Calculated properties

According to DFT (PBEsol), Ag substituting for Mg in Ca4MgIn3 (R-3m) (1 in 4) has a substitution energy of -0.2 eV.
At the r²SCAN+D3(BJ) level, a P-for-O substitution (next to 3 Mg and 1 Zn) in ordered Mg0.5Zn0.5O (Pmc21) (1 out of 16) shows a substitution energy of 7.1 eV.
According to DFT-LDA, a Pt-for-Au substitution (next to 2 Au and 10 Ni) in Ni13Au3 (Amm2) (1 out of 6) (remark: doubtful: it includes the strain energy of another functional's geometry) has a substitution energy of -0.7 eV.
At the r²SCAN+SOC level, an Al-for-In substitution (6-fold site) in brownmillerite Sr2In2O5 (1 out of 8) (remark: doubtful: it includes the strain energy of another functional's geometry) shows a substitution energy of -3.4 eV.
According to DFT (PBEsol), a Zr-for-Al substitution in high-temperature hexagonal BaAl2O4 (1 out of 12) (remark: doubtful: two programs disagree under PBEsol) has a substitution energy of 1.6 eV.
According to optPBE-vdW, Ga substituting for Si in Ni6BSi2 (P31m) (1 in 6) has a substitution energy of 0.5 eV.
According to SG4, a Si-for-As substitution (5-fold site) in La2Pd4GeAs3 (C222) (1 out of 9) (remark: doubtful: it includes the strain energy of another functional's geometry) has a substitution energy of 0.0 eV.
At the MACE-MPA-0 (machine-learned potential) level, As substituting for Sn in CaCuSn (Pnma) (1 in 8) shows a substitution energy of -0.7 eV.
At the HSE06 hybrid DFT level, a Ge-for-Sn substitution (site 2 of 2) in ordered Sn0.25Si0.75 (P3m1) (1 out of 8) shows a substitution energy of -0.4 eV.
According to mBEEF, a Ge-for-Ga substitution (site 1 of 2) in In5Ga2As7 (Cm) (1 out of 6) (remark: doubtful: it includes the strain energy of another functional's geometry) has a substitution energy of 1.0 eV.
At the r2SCAN meta-GGA level, a Ge-for-vanadium substitution in wakefieldite (YVO4) (1 out of 6) shows a substitution energy of 5.6 eV.
According to HSE06 hybrid DFT, I substituting for Te in KTlTe2 (I4/mcm) (1 in 16) (remark: doubtful) has a substitution energy of -0.4 eV.